According to EAM (force field), PtAu4Ag (Cmc21, no. 36) has a cell volume per atom of 16.6 A^3/atom.
According to r2SCAN, tin on the silicon site (8-fold site) in CaNi4Si6 (I-42m, no. 121) (1 in 18) has a cell length a of 6.134 angstrom, a lattice parameter c of 8.393 angstrom, a ⟨d_NN⟩ (dopant site, 8-fold coordination) of 2.673 angstrom and a per-atom volume change ΔV/V_0 of 2.289 %.